Simulation summary

Ru(CH3)Cp(CO)2 adsorbed on Ru(0001) precovered with 10.1 O per nm², simulation cell of 1.59 nm² in the surface plane
functional: optB88-vdW//rev-vdW-DF2
remark: the same calculation in rev-vdW-DF2 missed its lab check on clean surfaces; it may split as it lands
shift in adsorption energy vs. the clean surface (positive if weaker): 1.44 eV